- HgCrMo6Si14N28 in P-6: r2SCAN magnetic moment 0.00 μB per atom
- Pb2Si23O47(O2) in P1: r2SCAN magnetic moment 0.00 μB per atom
- intermetallic Dy5Lu3Os2Al2 in F-43m: r2SCAN (remark: 4f moments left out) magnetic moment 0.00 μB per atom
- silver gold scandium oxide (AgAu3Sc4O8) in R-3m: HSE06 magnetic moment 0.00 μB per atom
- intermetallic ThCo in P6_3/mmc: r2SCAN+rVV10 magnetic moment 0.00 μB per atom
- intermetallic Sc2AuGa in Fm-3m: r2SCAN magnetic moment 0.00 μB per atom
- Cs2Ru8Ir4Al7Ge3Si2 in P4mm: r2SCAN+rVV10 magnetic moment 0.00 μB per atom
- praseodymium terbium aluminum bromide (Pr3Tb3Al2Br6) in Fmmm: r2SCAN+rVV10 (remark: 4f moments left out) magnetic moment 0.00 μB per atom
- La2Ir2In in P4/mbm: r2SCAN magnetic moment 0.00 μB per atom
- CsTaAs2O6 in Cm: r2SCAN magnetic moment 0.00 μB per atom
- Nb4CN3 in P-6m2: r2SCAN magnetic moment 0.00 μB per atom
- Co5Ga2As2 in R-3m: r2SCAN magnetic moment 0.82 μB per atom
- intermetallic Pt6InGa5 in P6/mmm: r2SCAN magnetic moment 0.00 μB per atom
- rhombohedral GeSe in R3m: r2SCAN+rVV10 magnetic moment 0.00 μB per atom
- C-type Nd2O3: HSE06 (remark: 4f moments left out) magnetic moment 0.00 μB per atom
- Ba4GeP4 in P-43n: r2SCAN magnetic moment 0.00 μB per atom
- Hf6TiN8 in Fm-3m: r2SCAN magnetic moment 0.00 μB per atom
- LuScSb2 in P4/mmm: r2SCAN+rVV10 magnetic moment 0.00 μB per atom
- bismuth magnesium sulfide (Bi2MgS4) in Pnma: r2SCAN magnetic moment 0.00 μB per atom
- intermetallic MgPdCd2 in P4/mmm: PBEsol magnetic moment 0.00 μB per atom
- barium thorium titanium sulfide (Ba24Th7TiS56) in Amm2: r2SCAN+rVV10 magnetic moment 0.00 μB per atom
- intermetallic PtTlPb in F-43m: r2SCAN+rVV10 magnetic moment 0.00 μB per atom
- Ni2Se3 in Pbcn: r2SCAN+rVV10 (remark: the magnetic order is undecided) magnetic moment 0.00 μB per atom
- Ni2CoSi in P4/mmm: r2SCAN magnetic moment 0.00 μB per atom
- intermetallic Cs2AuGa7 in R-3m: r2SCAN+rVV10 magnetic moment 0.00 μB per atom
- intermetallic ScHf3Co2 in Fd-3m: r2SCAN magnetic moment 0.00 μB per atom
- intermetallic NaFe10Co12Bi2 in Pmmm: r2SCAN (remark: the magnetic order is undecided) magnetic moment 2.04 μB per atom
- Ag4Hg4V3O12(AsO4) in C2: r2SCAN magnetic moment 0.00 μB per atom
- potassium magnesium indium iodide (K24Mg3InI32) in Fm-3m: r2SCAN+rVV10 magnetic moment 0.00 μB per atom
- Ba2Ta2O7 in Cmcm: r2SCAN magnetic moment 0.00 μB per atom
- AgCdSCl in P-4m2: HSE06+D3 magnetic moment 0.00 μB per atom
- magnesium bismuth telluride (Mg5Bi2Te2) in P-4m2: r2SCAN+rVV10 magnetic moment 0.00 μB per atom